DFT-r2SCAN run on an extra Ti atom in organosilicate glass (SiCOH) with two methyl groups to three Si, charge +1, mean over cells' lowest sites (remark: this method missed its lab check; the glass is a bond-switching model) finished: distance from Ti to its nearest neighbor = 1.77 angstrom